DFT results

We ran PBE+D3 on ZnCdCl3Br [P3m1] (remark: doubtful: it includes the strain energy of another functional's geometry) and found that its ΔH_mix relative to Cd2Cl3Br (P3m1) and Zn2Cl3Br (P3m1) is 15.31 meV atom⁻¹.